Simulation summary

compound & space group & functional & ρ$_{calc}$ [g cm⁻³] & E$_{hull}$ (compound itself excluded from the hull) [meV/atom] & energy of cohesion [eV/atom] \\
\hline
Be$_2$H$_2$PO$_3$(H$_2$PO$_2$)$_2$(OH) & P1 & PBE & 1.24 & 37 & 4.41 \\